Simulation summary

The point defect Mn_W in cubic tungstia (1 in 8) was studied in r2SCAN, where its substitutional energy equals 6.00 eV. Within SG4, a slab cut parallel to the (11-20) plane of CdBaOS (about 8 Å thick (on the ordered crystal's own axes)) is found to have a valence band maximum below the vacuum level of 4.43 eV. The (110) facet of tetragonal Pd4Fe (I4/m, no. 87) (4.3 Å film) was studied in PBEsol, where its surface energy γ equals 2.14 J/m2. Within HSE12, the point defect Vac_Sb (q = 0) in orthorhombic K4Ag2SbBi (Amm2, no. 38) (32-atom cell) is found to have a largest on-site spin moment of 0.045 Bohr magnetons. Within r2SCAN+D3(BJ), a neutral O vacancy (site 4 of 7) in BaCuP2O7 (P-1) (44-atom cell, from the pure elements) (remark: doubtful: it includes the strain energy of another functional's geometry) is found to have a defect formation enthalpy ΔHf of 4.38 eV. Within PET-MAD-S 1.6 (machine-learned potential), RaPtBr6 (R-3m) is found to have a stiffness matrix element C44 of 15.50 GPa, a highest Gamma-point phonon wavenumber of the calculated cell of 201.6 cm^-1, a Poisson's ratio νH in the Hill approximation of 0.286, a longitudinal acoustic velocity (polycrystalline average) of 2.476 km/s, a speed of sound (shear waves, polycrystal) of 1.357 km/s and a ΘD (elastic) of 141.1 K. Within HISS+SOC, the (100) facet of orthorhombic MgRb2HF3 (Immm, no. 71) (6.1 Å film) (remark: doubtful: it includes the strain energy of another functional's geometry) is found to have a surface energy γ of 0.37 J/m2. Within LDA, the point defect Re_Co in delafossite CoPdO2 (R-3m, no. 166) (1 in 7) (remark: doubtful: it includes the strain energy of another functional's geometry) is found to have a substitutional energy of 1.56 eV. triclinic AgV2O6 (P-1, no. 2) was studied in SevenNet-0 (machine-learned potential) (remark: without LO-TO splitting), where its maximum zone-center phonon frequency (no LO-TO splitting) equals 830 cm^-1. The (110) facet of half-Heusler PtYbSb (11.5 Å film) was studied in HISS, where its E_vac − EF equals 3.78 eV. Within PBEsol, a neutral Sc vacancy (6-fold site) in MgSc4C2S (P-6m2) (32-atom cell, from the pure elements) is found to have a defect formation enthalpy ΔHf of 5.38 eV. Ag5Al (P-3m1) was studied in r2SCAN, where its unit-cell parameter a equals 2.914 Å, its c-axis lattice parameter equals 13.85 Å, its density ρ equals 9.233 g cm⁻³, its mean nearest-neighbour (NN) spacing equals 2.829 Å and its closest atom–atom distance equals 2.764 Å. The (11-20) facet of trigonal AlInSrGe2 (P3m1, no. 156) (6.5 Å film) was studied in optB88-vdW, where its E_vac − EF equals 4.03 eV. Within r2SCAN+SOC, the (110) facet of cubic BiHgBaNa (F-43m, no. 216) (5.7 Å film) is found to have a valence band maximum below the vacuum level of 3.10 eV. orthorhombic CuAgEuGe2 (F222, no. 22) was studied in MACE-MPA-0 (machine-learned potential), where its arithmetic mean of the Voigt and Reuss shear moduli equals 31.59 GPa, its Young's modulus (Voigt–Reuss–Hill average) equals 82.09 GPa, its Poisson's ratio νH in the Hill approximation equals 0.299, its longitudinal acoustic velocity (polycrystalline average) equals 3.758 km/s, its speed of sound (shear waves, polycrystal) equals 2.011 km/s and its ΘD (elastic) equals 246.7 K. Within r2SCAN, the point defect Zn_Ru (q = 0) in tetragonal ZnRuHf2 (P4/mmm, no. 123) (32-atom cell) is found to have an electronic density of states near the Fermi level (within about 0.4 eV) of 0.376 states/eV per atom.